| Compound | Symmetry | Case | Method | Remark | Result |
|---|---|---|---|---|---|
| α-alumina | R-3c | Hg-for-Al substitution (Hg(Al)), N↑ − N↓ equivalent to 1 μB at q = +2 and 2 μB at q = +1 | HISS | such values missed their lab check | vertical photoluminescence energy for electron capture at charge +2 7.44 eV; vertical photoionization energy for hole emission from charge state +2 2.00 eV |
| bare Mo(110) | - | surface Mo atom (bonded to 10 Mo, and to 2 C and Co of the adsorbate; 0.1 Å below the adsorbate-free surface's top heavy atom; one of 2 alike) beside intact adsorbed dicobalt hexacarbonyl tert-butylacetylene, coverage 0.65 per nm² | r2SCAN on r2SCAN+rVV10 geometries | partly dissociated, with a bond stretched by over 18% | Bader charge on Mo in the ground state 0.28 e; Bader charge of Mo with the core hole (hole charge included) -0.19 e; CLS_max − CLS_min for Mo 3d5/2 over like atoms (initial state) 0.13 eV |
| initially clean amorphous InGaZnO4 with 12.0 O atoms per nm² replaced by S | - | reaction O(surface) + H2S(g) → S(surface) + H2O(g), 1.16 nm² slab cell | RPBE//r2SCAN+rVV10 | not checked against measurements; a rebuilt layer, which a real surface needn't reach; one patch of a glass that a learned potential made; the slab may be too thin | mean differential reaction energy over the coverage step from 7.7 per nm² to this coverage -0.36 eV |
| SF6 on amorphous HfO2 (6.7 F per nm²) | - | coverage 0.84 × 10¹⁴ cm⁻², molecular state | r2SCAN+rVV10 | one small patch, and a learned potential made the glass; the surface is metastable, as it has a lower form | q_ads (Bader, net) -0.03 e; adsorbate-induced shift of the vacuum level -0.31 eV |
| cubic ScAl | Pm-3m | free-standing (110) slab, 2.39 nm thick,, 10-atomic-layer-thick film | r²SCAN | not checked against measurements | energy per atom relative to the bulk crystal at 0 K 0.137 eV/atom; excess energy per unit nominal surface area at 0 K 1.36 J/m2 |
| the aqueous cleavage of the Ge-Ge bond of Ge(GeH3)(OH)2-GeH3 (a cluster model of germanium) by HF2⁻ | - | no further explicit waters, etchant at 1 mol/L, associative path | ωB97M-V/SMD//B3LYP-D4 | this method missed its lab check; with so few waters the barrier may be far off; ωB97M-V's barriers for Ge and SiGe are far above those from measured etch rates | ΔE‡_elec(gas) contribution to ΔG‡ (25 °C) -50.4 kJ/mol; implicit-solvent correction to the activation free energy at 25 °C 128.7 kJ/mol; ΔZPE‡ at 25 °C -11.9 kJ/mol; thermal enthalpy component of the free energy barrier at 25 °C 2.3 kJ/mol; −TΔS contribution to ΔG‡ at 25 °C 32.9 kJ/mol |
| niobium substituting for hafnium near the interface of amorphous HfO2 on amorphous SiO2 | - | 0.2 Å into the amorphous HfO2 from interface 2, at a site bonded to 7 O, Fermi level at the VBM of amorphous HfO2, against bcc Nb and hcp Hf | HISS | one site in one model; not converged with the cell's size; a hybrid's energy for a metal is a doubtful reference; not checked against measurements | formation energy for a defect charge of -1 7.76 eV; formation energy for a defect charge of -2 13.03 eV |
| AlN (aluminum nitride) | - | H interstitial paired with a Sc-for-Al substitution (H(i)–Sc(Al)), charge 0, spin 1/2, about Cs symmetry, nucleus: Sc with 1 H at 2.03 Å and 4 N at 2.05 to 2.11 Å, part of the defect, 2.03 Å from the atom with the most spin | PBEsol on HSE06 geometries | transition-metal guests' couplings missed their lab check; this charge is never the stable one | isotropic ⁴⁵Sc hyperfine coupling constant A_iso -7.36 MHz; b(⁴⁵Sc) (where A_∥ = a + 2b) 13.0 MHz |
| Ge/Ti co-doped tetragonal ZrO2 (P42/nmc) with 6.25% Ge and 6.25% Ti on the cation sites | - | relaxed lattice parameters and positions (zero stress), one Zr28Ge2Ti2O64 SQS, no configurational averaging | LDA | the same calculation in r2SCAN+rVV10 missed its lab check; the polar phase is strongly distorted | relative energy with respect to the ferroelectric Pca2_1 phase -26.0 meV per formula unit |
| CuAu-ordered GaAlAs2 | P-4m2 | Ce-for-Ga substitution (Ce(Ga)), alloy with an ordered atomic arrangement | r²SCAN | - | nearest-neighbor Ce-As distance (charge state +1) 2.72 Å; Δr(Ce) from the lattice site, q = +1 0.96 Å; nearest-neighbor Ce-As distance (charge state 0) 2.81 Å; Δr(Ce) from the lattice site, q = 0 0.17 Å |
| Ga2O3 (amorphous) | - | O atom (bonded to 3 Ga; 2.82 Å from the defect) at an O vacancy with one H 3.0 Å away (charge -1; as H on metal; the missing O was bonded to 3 Ga; the metals nearest to the vacant site are Ga at 1.5 Å, Ga at 1.8 Å, Ga at 2.3 Å, Ga at 3.2 Å and Ga at 3.5 Å) | r²SCAN | such values missed their lab check; a learned potential made the glass; metals trap two of the electrons | C_Q(¹⁷O) 5.81 MHz; η_Q 0.45 |
| ZrO2 (polar orthorhombic Pca2₁) doped with Be on 3.12% of the cation sublattice and charge-balanced by vacancies on 1.56% of O sites | - | +2% biaxial strain relative to the polar phase's (111) plane, lowest-energy orientation for this phase, one Zr31BeO63 SQS cell | PBEsol | not checked against measurements | energy referenced to the polar Pca21 film -0.2 meV per formula unit |
| slab of Si(110) whose top-layer atoms are each capped with one H | - | etch step (*Si)(*SiH)2Si(NH2) + HCl(g) → (*Si)(*SiH)SiCl(NH2) + *SiH2 (HCl breaking the Si-Si chain bond), A_cell = 1.25 nm² | RPBE//r2SCAN+rVV10 | not checked against measurements | pre-reaction adsorption energy (negative = favorable) -0.16 eV; product energy minus the sum of the isolated reactant energies 1.35 eV; reaction energy from separated reactants to product at the most favorable site found 1.20 eV |
| substrate-free Hf0.5Zr0.5O2 film 6 cation layers thick, cut parallel to the (001) plane of the monoclinic P21/c crystal | - | Hf and Zr planes in alternation, 2×1 cell, bare slab, 2 Y substituted for Hf and 1 O vacancy per 53 Å² cell, dopants in the next-to-surface cation layer of the pre-doping lower-vacuum-level face | r2SCAN on r2SCAN+rVV10 geometries | not checked against measurements | solution energy with chemical potentials set by bixbyite-type Y2O3 and m-HfO2 0.520 eV per Y; vacuum-level offset relative to its undoped value (high-E_vac face minus low-E_vac face, labelled prior to doping) -0.60 eV |
| HfO2:Ba,Ta (3.12 and 6.25 cat%, respectively) in the monoclinic P21/c phase | - | relaxed lattice parameters and positions (zero stress), one Hf29Ta2BaO64 SQS, no configurational averaging | HSE06 | not checked against measurements | direction-averaged optical permittivity 4.32 |
| Si–Si bond scission in SiHF2-SiH3 (Si cluster model) by aqueous F⁻ in the presence of NH4⁺ | - | associative mechanism, 3 additional explicit waters, preformed etchant complex at 1 mol/L | ωB97M-V/SMD//B3LYP-D4 | this method missed its lab check | E_el(product complex) − E_el(separated reactants) -192.3 kJ/mol |
| amorphous 1:4:1 indium-gallium-zinc oxide | - | O atom (bonded to 2 In and 1 Zn at 1.89 to 2.12 Å), melt-quench model no. 5, without defects | r2SCAN with semicore states | such values missed their lab check; a learned potential made the glass | C_Q(¹⁷O) 4.84 MHz |
| Rh | Fm-3m | cleavage through a sheet of La on Rh sites in the (111) plane, 4.0 La per nm² or 1 per 4 primitive cells of the plane, neutral cell, cut between atomic planes 2.19 Å apart | r²SCAN | not checked against measurements; r2SCAN probably overstates the clean faces' magnetism | ideal work of separation to form two relaxed surfaces 2.58 J/m2 |
| the aqueous cleavage of the Si-O bond of Si(OH)2F-OSiH3 (a cluster model of SiO2) by OH⁻ | - | 4 further explicit waters, etchant at 1 mol/L, associative path | ωB97M-V/SMD//B3LYP-D4 | this method missed its lab check | relative Gibbs energy of the pre-reactive complex (25 °C, separated reactants as zero) -33.9 kJ/mol; Gibbs energy change at 25 °C on going from the separated reactants to transition state 1 (Si-O formation accompanied by 2 H transfers) 26.4 kJ/mol; relative Gibbs energy of the intermediate adduct (25 °C, separated reactants taken as zero) -27.9 kJ/mol; ΔG‡(TS2) with respect to the separated reactants for Si–O bond scission at 25 °C 8.9 kJ/mol; relative Gibbs energy of the post-reaction complex (25 °C, separated reactants as zero) -21.9 kJ/mol |
| indium zinc oxide (amorphous, 1 In per 3 Zn) | - | Zn atom (bonded to 5 O; to 4 O without the defect; 3.38 Å from the defect) at interstitial H (charge -1; as H on metal; nearest metals Zn at 1.7 Å, In at 1.9 Å, Zn at 2.2 Å, In at 2.5 Å and Zn at 2.9 Å) | LAK on r2SCAN geometries | such values missed their lab check; a learned potential made the glass; usually not the lowest form at this charge | C_Q(⁶⁷Zn) 24.5 MHz |
| polar Pca2₁ orthorhombic Hf0.5Zr0.5O2 | - | -3% biaxial strain relative to the polar phase's (011) plane, lowest-energy orientation for this phase, one Hf16Zr16O64 SQS cell | r2SCAN+rVV10 | not checked against measurements | energy referenced to the polar Pca21 film 0.0 meV per formula unit |
| 6-atom Mn nucleus on a Cu(100) substrate | - | lowest-energy 3D or upright configuration | r2SCAN+rVV10 | - | min. d(Mn–Mn), intracluster 2.60 Å; distance to the nearest surface Cu atom 2.46 Å; Q_Bader of the cluster 1.88 e; net spin magnetization of the cluster by Hirshfeld partitioning 9.7 Bohr magnetons; cluster adhesion energy referenced to the unrelaxed gas-phase cluster in its supported shape (positive means bound) 11.40 eV |
| amorphous 2:3:1 indium-gallium-zinc oxide | - | O atom (bonded to 3 Ga; 2.52 Å from the defect) at interstitial H (charge -1; as H on metal; nearest metals In at 1.8 Å, Ga at 1.9 Å, In at 2.5 Å, Zn at 2.6 Å and In at 3.2 Å) | r²SCAN | such values missed their lab check; a learned potential made the glass; usually not the lowest form at this charge | C_Q(¹⁷O) 4.56 MHz; η_Q 0.76 |
| h-BN | P63/mmc | Si on B's site next to a vacancy of B, at the measured lattice, charge -2, atom: Si with 4 N at 1.64 to 1.92 Å, part of the defect | HSE06 ΔSCF on r2SCAN geometries | such values missed their lab check; the frozen core may make Si's shifts 10 to 20% too large | Si 2p binding energy minus that of silicon substituting for boron in charge state +1 -2.72 eV |
| GaAs (gallium arsenide) | - | Si-for-As substitution paired with an O-for-As substitution (Si(As)–O(As)), charge -1, spin 1/2, about C1 symmetry, nucleus: Ga with 4 As at 2.45 to 2.46 Å, 4.05 Å from the atom with the most spin, the higher in isotropic coupling's size of 2 such | HSE06 | this charge is never the stable one; the isotropic part lacks core polarization | isotropic hyperfine parameter a(⁶⁹Ga) 144 MHz; dipolar hyperfine coupling T(⁶⁹Ga) (A∥ = A_iso + 2T) 5.95 MHz |
| gallium zinc oxide (amorphous, 5 Ga per 1 Zn) | - | O atom (bonded to 3 Ga and 1 Zn; to 2 Ga and 1 Zn without the defect; 2.71 Å from the defect) at an O vacancy (charge 0; the missing O was bonded to 3 Ga; nearest metals Ga at 1.6 Å, Ga at 1.6 Å, Ga at 2.9 Å, Zn at 3.7 Å and Ga at 3.7 Å) | HSE06 on r2SCAN geometries | such values missed their lab check; a learned potential made the glass | C_Q(¹⁷O) -2.90 MHz |
| aqueous reaction Si(NHSiH3)F2-NHSiH3 + H2PO4⁻ (Si–N scission, SiN_x cluster model) | - | extra explicit waters: 3, etchant: 1 M, mechanism: associative | ωB97M-V/SMD//B3LYP-D4 | this method missed its lab check; ωB97M-V's Si-N barriers are far below those from measured etch rates | ΔE‡_elec(gas) contribution to ΔG‡ (25 °C) -145.7 kJ/mol; implicit-solvent correction to the activation free energy at 25 °C 118.9 kJ/mol; ΔZPE‡ at 25 °C 8.7 kJ/mol; thermal enthalpy component of the free energy barrier at 25 °C -1.2 kJ/mol; −TΔS contribution to ΔG‡ at 25 °C 57.4 kJ/mol |
| amorphous 2:1:3 indium-gallium-zinc oxide | - | In atom (with a share of the trapped electrons; neighbours O at 2.13, 2.19, 2.23 and 2.29 Å; nearest metal In at 3.00 Å; 3.57 Å from the defect) at interstitial H (charge -1; as a hydroxyl; nearest metals Zn at 2.3 Å, Zn at 2.4 Å, Ga at 2.7 Å, Zn at 2.9 Å and Ga at 3.0 Å) | LAK on r2SCAN geometries | such values missed their lab check, which had only other elements; a learned potential made the glass; it may ionize in a larger cell; metals trap two of the electrons, and in HSE06 such forms are almost never as stable as charge +1; the sign means little, as η is near 1 | indium-115 quadrupolar coupling C_Q -183 MHz; η_Q 0.82 |
| pristine rutile SnO2(110) | - | ligand transfer O* + PF5 → O-PF4* + F*, which hands F to a top Sn atom (originally bonded to 5 O), 1.29 nm² slab cell | r2SCAN+rVV10 | not checked against measurements; sensitive to the slab's thickness; the saddle may be that of another motion | energy barrier from the adsorbed state 0.04 eV; saddle-point energy relative to the separated reactants -1.79 eV; energy barrier for the back reaction 0.03 eV; E_a,overall (largest rise from any state to a later one) 0.04 eV |
| B-O cleavage by aqueous OH⁻ etchant in a B(OH)2-OSi(OH)3 cluster model of BSG (borosilicate glass) | - | no extra explicit waters, [etchant] = 1 mol/L, by an associative mechanism | ωB97M-V/C-PCM//B3LYP-D4 | this method missed its lab check; with so few waters the barrier may be far off | activation free energy at 25 °C (largest rise from the reactants or any earlier minimum) 61.0 kJ/mol; decadic logarithm of the Eyring–Polanyi rate per bond in s⁻¹ at 25 °C with etchant at 1 mol dm⁻³ 2.1 |
| gaseous BMe2(NiPr2) | - | name: (diisopropylamino)dimethylborane | binary-encounter-Bethe (BEB) theory on G0W0 levels//ωB97X-D3(BJ) | not checked against measurements | electron-impact ionisation rate coefficient for Maxwellian electrons at kT = 2 eV 5.4e-16 m³/s; electron-impact ionisation rate coefficient for Maxwellian electrons at kT = 3 eV 4.9e-15 m³/s; electron-impact ionisation rate coefficient for Maxwellian electrons at kT = 5 eV 3.5e-14 m³/s; electron-impact ionisation rate coefficient for Maxwellian electrons at kT = 10 eV 1.9e-13 m³/s |
| wurtzite AlN(0001) film sandwiched between two Pt(111) electrodes under short-circuit boundary conditions | - | 8 cation planes thick, fcc Pt strained to fit the film, abrupt single-domain model, with 1/3 H added for each outermost cation at its top interface, polarized toward the top interface | TASK on r2SCAN+rVV10 geometries | not checked against measurements; an electrode reconstructed | out-of-plane internal field E_int in the film (positive if parallel to the polarization) -0.7 MV/cm |